Calculated properties

compound; space group; method; result
MgRh2TiO6; R3, no. 146; r2SCAN+U; "r²SCAN+U fraction of the positive part of CTE(300 K) compensated by modes with γi < 0 0.00 %; average linear thermal expansion coefficient at 300 K from r2SCAN+U in the full quasi-harmonic approximation 6.0 ×10⁻⁶ K⁻¹"
Pt2TiO6; Pbcn; r2SCAN+U; "r²SCAN+U fraction of the positive part of CTE(300 K) compensated by modes with γi < 0 0.00 %; average linear thermal expansion coefficient at 300 K from r2SCAN+U in the full quasi-harmonic approximation 5.0 ×10⁻⁶ K⁻¹"
La5Mo4O16; P1; r2SCAN+U; "r²SCAN+U fraction of the positive part of CTE(300 K) compensated by modes with γi < 0 0.00 %; average linear thermal expansion coefficient at 300 K from r2SCAN+U in the full quasi-harmonic approximation 8.5 ×10⁻⁶ K⁻¹; relaxation strength for thermoelastic damping at 300 K from r²SCAN+U 9.56 parts per thousand"
Li2MnSi2O6; Fdd2; r2SCAN+U; "r²SCAN+U fraction of the positive part of CTE(300 K) compensated by modes with γi < 0 6 %; average linear thermal expansion coefficient at 300 K from r2SCAN+U in the full quasi-harmonic approximation 8.2 ×10⁻⁶ K⁻¹"